Computed values

Task: estimate the BLYP result for Ni4AuCuSn2 [R-3m] (-3.6% biaxial strain in the (10-10) plane, other dimensions held).
Answer: density of states within about 0.2 eV of the Fermi energy 0.533 states/eV per atom, strain-induced change in total energy 34.18 meV/atom and average in-plane stress (tensile positive) -11.32 GPa

Task: estimate the DFT (LDA) result for MoVS3Te [P3m1] (+2.4% biaxial strain in the (0001) plane, other dimensions held) (remark: doubtful: the average over energy may be far from the value at the Fermi level itself, and can even change the other way).
Answer: density of states within about 0.2 eV of the Fermi energy 0.527 states/eV per atom and electron spin polarization in an energy window around EF -27.88 %

Q: What does DFT (r2SCAN) give for iridium?
A: The density of states within about 0.2 eV of the Fermi energy is 0.893 states/eV per atom, the ⟨vF⟩ is 8.038 10⁵ m/s, the Hill-averaged shear modulus GH is 235.9 GPa, the Young's modulus (Voigt–Reuss–Hill average) is 586.1 GPa, the elastic stiffness constant C11 is 632.1 GPa and the elastic stiffness constant C12 is 253.1 GPa.
In experiments on it, the shear modulus is 210 GPa (fcc, 293 K), the Young's modulus is 515 GPa (fcc), the C11 is 580 GPa (single crystal, 300 K) and the C12 is 242 GPa (single crystal, 300 K).

Q: What does DFT (PBEsol) give for PtNi3Ge4 [Pm] (+2.25% biaxial strain in the (100) plane)?
A: The density of states within about 0.2 eV of the Fermi energy is 0.376 states/eV per atom and the average in-plane stress (tensile positive) is 3.805 GPa.

Task: estimate the DFT (PBEsol) result for tungsten disilicide [P4/mmm] (on the lattice of FeSi2).
Answer: density of states within about 0.2 eV of the Fermi energy 0.585 states/eV per atom

Q: What does DFT (PBEsol) give for YNi2B2C [I4/mmm] (at 5 GPa)?
A: The density of states within about 0.2 eV of the Fermi energy is 0.453 states/eV per atom.

Q: What does DFT (PBEsol) give for tantalum phosphide [P-6m2] (on the lattice of MoP)?
A: The density of states within about 0.2 eV of the Fermi energy is 0.152 states/eV per atom and the ⟨vF⟩ is 4.709 10⁵ m/s.

Task: estimate the DFT (LDA) result for La2MnCoSi2 [P-4m2] (+2% biaxial strain in the (001) plane).
Answer: density of states within about 0.2 eV of the Fermi energy 0.902 states/eV per atom and largest local spin magnetic moment μ_spin 0.000 Bohr magnetons